Simulation summary

crystal & case & theory & remark & result \\
\hline
hydroxylated (-111) surface of monoclinic HfO2 with 2.3 terminal and 2.3 bridging OH groups per nm² & surface Hf atom (bonded to 7 O; 1.8 Å below the adsorbate-free surface's top heavy atom) beside intact adsorbed HfCl4, coverage 0.76 per nm² & r2SCAN on r2SCAN+rVV10 geometries & partly dissociated, with a bond stretched by over 18%; at best metastable, as a reacted form is lower; a bond of the surface opens & atoms-in-molecules (AIM) charge on Hf in the ground state 2.66 e; Bader charge on core-ionised Hf, counting the hole's positive charge 2.81 e \\
amorphous SiO2 bearing 4.1 OH groups per square nanometer & Hf atom (in C8H20HfN2; bonded to 2 N, and to 2 O of the surface) of the adsorbed product of the step O-H* + O-Hf(NEt2)3* → (O)2Hf(NEt2)2* + HNEt2 (earlier: Hf(NEt2)4 binds at O-H and loses NEt2 as HNEt2), coverage 0.69 per nm² & r2SCAN on r2SCAN+rVV10 geometries & one small patch, and a learned potential made the glass; the surface is metastable, as it has a lower form; the product may have lower forms & atoms-in-molecules (AIM) charge on Hf in the ground state 2.44 e; Bader charge on core-ionised Hf, counting the hole's positive charge 2.50 e; screening electrons gained by the adsorbate with the core hole (Bader count, which overstates charge transfer) 0.30 \\